[r2SCAN] amorphous InGaZnO4 generated with a cooling rate of 3 K/ps, O atom (bonded to 3 In; 3.10 Å from the defect) at an O vacancy holding one H (charge -1; as H on metal; the missing O was bonded to 1 In and 2 Ga; nearest metals Ga at 1.6 Å, In at 1.6 Å, Ga at 2.2 Å, In at 3.1 Å and Ga at 3.6 Å) (remark: not checked against measurements; a learned potential made the glass; metals trap two of the electrons, and in HSE06 such forms are almost never as stable as charge +1; without the cell's charged background, about 0.2 eV higher per unit of positive charge; with the core hole its sign may differ): initial-state O 1s core-level binding energy shift relative to the O average in the defect-free film = -0.77 eV, O 1s BE shift (initial state only, same atom, defective minus pristine) = -0.07 eV